Computed values

We ran ωB97X-D3(BJ) on gaseous SiH2⁺ (doublet, cation of: silylene) and found that its Si-H distance (center to ligand) is 1.486 Å and its H-Si-H angle is 120 degrees.
When the transition state of the gas-phase insertion SiH(N(CH3)2)3 + SiH2 → CH3N(CH3)Si(N(CH3)2)(SiH3)N(CH3)CH3 (singlet path) is calculated with ωB97X-D3(BJ), the Si-H distance (breaking bond) is 1.68 Å, the Si-H Mayer bond order (breaking bond) is 0.42, the Si-Si distance (forming bond) is 2.52 Å, the Si-Si Mayer bond order (forming bond) is 0.63, the Si-H distance (forming bond) is 1.64 Å and the Si-H Mayer bond order (forming bond) is 0.50.
When the second transition state in the aqueous cleavage of the Si-H bond of SiH(SiH3)2-H (a cluster model of silicon) by water (3 further explicit waters, in pure water, associative path; at this point: Si-H breaks and 2 H transfers) is calculated with B3LYP-D4/C-PCM, the Si-H distance (bond to the leaving group) is 1.691 Å and the magnitude of the imaginary frequency is 481 cm-1.
We ran ωB97X-D3(BJ) on the transition state of the gas-phase ligand metathesis of SiH(CH₃)₃ with SiH₂Cl₂ yielding SiCl(CH₃)₃ and SiH₃Cl (on the S = 0 spin surface) and found that its Si-H distance (forming bond) is 1.53 Å and its Si-H Mayer bond order (forming bond) is 0.58.
When the first transition state in the aqueous cleavage of the Si-H bond of Si(OH)3-H by F⁻ (3 further explicit waters, etchant at 1 mol/L, associative path; at this point: Si-F forms) is calculated with B3LYP-D4/C-PCM, the Si-H distance (bond to the leaving group) is 1.469 Å, the magnitude of the imaginary frequency is 130 cm-1, the Si-F distance (forming bond) is 2.243 Å and the angle between the forming bond and the bond to the leaving group is 77 degrees.
We ran B3LYP-D4/C-PCM on the first transition state in the aqueous cleavage of the Si-H bond of Si(SiH3)3-H (a cluster model of silicon) by HO2⁻ (keeping its O-O bond) (3 further explicit waters, etchant at 1 mol/L, associative path; at this point: Si-O forms) and found that its Si-H distance (bond to the leaving group) is 1.541 Å, its magnitude of the imaginary frequency is 71 cm-1, its Si-O distance (forming bond) is 2.254 Å and its angle between the forming bond and the bond to the leaving group is 177 degrees.
We ran ωB97X-D3(BJ) on the transition state of the gas-phase ligand metathesis of SiH₃N(CH₃)₂ with AlI₃ yielding SiH₂IN(CH₃)₂ and AlHI₂ (on the S = 0 spin surface) and found that its Si-H distance (breaking bond) is 1.76 Å, its Si-H Mayer bond order (breaking bond) is 0.40, its Al-I distance (breaking bond) is 2.54 Å, its Al-I Mayer bond order (breaking bond) is 0.83, its Si-I distance (forming bond) is 2.88 Å and its Si-I Mayer bond order (forming bond) is 0.46.
We ran ωB97X-D3(BJ) on gaseous SiH2(iBu) (name: dihydrido(isobutyl)silicon) and found that its Si-H distance (center to ligand) is 1.492 Å, its Si-C distance (center to ligand) is 1.881 Å, its C-Si-H angle is 111 degrees and its H-Si-H angle is 109 degrees.